Simulation summary

Formula, Space group, System, Method, Remark, on-site force constant of Be along the softest direction [eV/Å²], Intermediate principal value of the onsite force-constant tensor Φii of the beryllium atom [eV/Å²], Largest eigenvalue of the on-site force-constant matrix of Be [eV/Å²]
cubic carbon, Fd-3m, "beryllium at a substitutional site, net charge: +1, number of unpaired electrons: 3", HSE, "from a small supercell, whose images affect the defect strongly", 18.8, 19.4, 19.4